DFT (PBEsol) run on Hf₂ZrC₂N [No. 156], neutral Zr antisite on the Hf site (next to 3 C and 3 N), +2.4% biaxial (0001) strain, 24-atom supercell, elemental reference states (remark: doubtful: it includes the strain energy of another functional's geometry) finished: formation energy = 0.0 eV
PBE+D3(BJ) run on In₃AlPAs₃ [No. 156], neutral Al antisite on the P site, 32-atom supercell, referenced to the pure elements (remark: doubtful: it includes the strain energy of another functional's geometry) finished: formation energy = 2.9 eV
rSCAN run on spinel CdCr₂Se₄, neutral Se interstitial, 28-atom supercell, referenced to the pure elements (remark: doubtful: it includes the strain energy of another functional's geometry) finished: formation energy = 2.5 eV
DFT (PBE) run on ordered MoSe₁.₅Te₀.₅ [No. 164], neutral Mo vacancy (next to 6 Se), 36-atom supercell, referenced to the pure elements (remark: doubtful: it includes the strain energy of another functional's geometry) finished: formation energy = 5.1 eV
PET-OMat-S (machine-learned potential) run on B2 RuGa [Pm-3m], neutral Ga vacancy, 32-atom cell, Ru-rich finished: formation energy = 2.4 eV
DFT-LDA run on Ge₆Si [No. 12], neutral Ge vacancy (site 6 of 6), 56-atom supercell, Si-rich conditions (remark: doubtful: it includes the strain energy of another functional's geometry) finished: formation energy = 2.9 eV
WC run on GeS [R3m], neutral S vacancy, 32-atom cell, Ge-rich (remark: doubtful) finished: formation energy = 1.5 eV
DFT (PBE) run on strontium cobalt oxide (Sr₂Co₂O₅) [No. 123], neutral O vacancy (next to 2 Co), 36-atom supercell, referenced to the pure elements finished: formation energy = 2.3 eV
PBE+D3 run on alpha-quartz SiO2 [P3121], neutral O vacancy, 27-atom cell, Si-rich (remark: doubtful: it includes the strain energy of another functional's geometry) finished: formation energy = 1.2 eV
r2SCAN meta-GGA run on stannite Cu₂CdGeSe₄ [No. 121], neutral Se vacancy, 32-atom supercell, referenced to the pure elements finished: formation energy = 2.0 eV
PET-MAD-S 1.6 (machine-learned potential) run on Cu₂Al₃ intermetallic [No. 164], neutral Cu vacancy, 30-atom supercell, Al-rich conditions finished: formation energy = 0.5 eV
PW91 run on AgLi₅AlSn intermetallic [No. 160], neutral Li vacancy (next to 3 Ag, 3 Al, 7 Li and 1 Sn), 32-atom supercell, referenced to the pure elements (remark: doubtful: it includes the strain energy of another functional's geometry) finished: formation energy = 1.1 eV
MACE-MPA-0 (machine-learned potential) run on BaCd2CSe [P3m1], neutral Se-on-Cd antisite (7-fold site), under -1% of biaxial strain in the (0001) plane (on the ordered crystal's own axes), 30-atom cell, from the pure elements finished: formation energy = -1.0 eV
DFT-LDA run on SnGeBi₄Se₄Te₄, neutral Se vacancy (site 1 of 4) in a sheet, 28-atom supercell, referenced to the pure elements (remark: doubtful: it includes the strain energy of another functional's geometry) finished: formation energy = 1.8 eV
MACE-MPA-0+D3(BJ) (machine-learned potential) run on wurtzite ZnO [No. 186], neutral O interstitial, 36-atom supercell, Zn-rich conditions finished: formation energy = 4.8 eV
DFT (PBEsol) run on ordered In₀.₅Ga₁.₅O₃ [No. 146], neutral Ga vacancy (site 2 of 3), 40-atom supercell, referenced to the pure elements finished: formation energy = 9.1 eV
PBE+D3(BJ) run on MoNbS₂Se₂ [No. 187], neutral Mo vacancy, 24-atom supercell, referenced to the pure elements finished: formation energy = 6.6 eV
MACE-MPA-0 (machine-learned potential) run on potassium tantalum niobium oxide (K₃Ta₂NbO₉) [No. 123], neutral O vacancy (site 2 of 4), 30-atom supercell, referenced to the pure elements finished: formation energy = 4.9 eV
DFT (PBE) run on CuPt-ordered In₀.₅Ga₀.₅As [No. 160], neutral Ga vacancy, 28-atom supercell, referenced to the pure elements (remark: doubtful: it includes the strain energy of another functional's geometry) finished: formation energy = 2.8 eV
DFT (PBE) run on O3-NaScO₂ [No. 166], neutral Sc vacancy, 28-atom supercell, referenced to the pure elements (remark: doubtful: it includes the strain energy of another functional's geometry) finished: formation energy = 12.8 eV
DFT (PBEsol) run on lithium cobalt arsenide (LiCoAs) [No. 129], neutral Co vacancy, 24-atom supercell, referenced to the pure elements finished: formation energy = 1.0 eV
DFT (PBEsol) run on Hf2TiVO8 [P2/m], neutral O vacancy (next to 2 Hf and 1 Ti), 24-atom cell, from the pure elements finished: formation energy = 5.7 eV
DFT (PBEsol) run on In₂AlNP₂ [No. 156], neutral N antisite on the P site (next to 1 Al and 3 In), 24-atom supercell, referenced to the pure elements finished: formation energy = -0.1 eV
PET-MAD-S 1.6 (machine-learned potential) run on Si [No. 2], neutral Li interstitial, 32-atom supercell, referenced to the pure elements finished: formation energy = -0.6 eV
PBE+D3(BJ) run on GaB₆As [No. 5], neutral B vacancy (site 12 of 12), 32-atom supercell, referenced to the pure elements (remark: doubtful: it includes the strain energy of another functional's geometry) finished: formation energy = 2.7 eV
DFT (PBE) run on TaW2MoSi8 [P2/m], neutral B interstitial, 24-atom cell, from the pure elements finished: formation energy = 1.5 eV
MACE-MPA-0 (machine-learned potential) run on BeSO₄ [No. 82], neutral Be vacancy, 30-atom supercell, referenced to the pure elements finished: formation energy = 7.5 eV
DFT (PBEsol) run on In₃AsSb₂ [No. 8], neutral Sb vacancy, 30-atom supercell, referenced to the pure elements (remark: doubtful: it includes the strain energy of another functional's geometry) finished: formation energy = 2.3 eV
DFT (PBE) run on fluorite-type CoSi₂, neutral Si vacancy, 48-atom supercell, Co-rich conditions (remark: doubtful) finished: formation energy = 1.6 eV
DFT-LDA run on layered Li2MnO3 [C2/m], neutral Mn vacancy, 36-atom cell, from the pure elements (remark: doubtful: it includes the strain energy of another functional's geometry) finished: formation energy = 8.0 eV
PET-OMat-S+D3(BJ) (machine-learned potential) run on ordered Ga₀.₂Al₀.₈P [No. 44], neutral Ga interstitial, 30-atom supercell, referenced to the pure elements finished: formation energy = 3.0 eV
DFT (PBEsol) run on Y3InP4 [Pm-3m], neutral P vacancy (next to 6 Y), 32-atom cell, from the pure elements finished: formation energy = 3.1 eV